Simulation summary

Task: estimate the HSE06 result for Na2B3N3S in P321.
Answer: calculated least direct gap 3.17 eV

Q: What does HSE06 give for InTiSeBr$_5$ in P2/m?
A: The calculated least direct gap is 2.33 eV.